First-principles data

[r2SCAN] tetragonal LaCuAs₂ (space group #129): interband ε2 (3 eV) = 16, interband ε2 (5 eV) = 9.2
[r2SCAN] Zr2Zn2Ga (space group C2/m): interband ε2 (0.5 eV) = 64, interband ε2 (0.75 eV) = 44, interband ε2 (1 eV) = 35, interband ε2 (1.25 eV) = 28, interband ε2 (1.5 eV) = 19, interband ε2 (2 eV) = 18